* heavily gallium-doped germanium layer (1×10²⁰ cm⁻³, starting thickness 30 nm) on phosphorus-doped material (1×10¹⁷ cm⁻³) after a 26 s hold at 700 °C: r2SCAN solubilities by mass action, with pair-diffusion equations surface concentration of electrically active dopant 10.0 10¹⁹ cm⁻³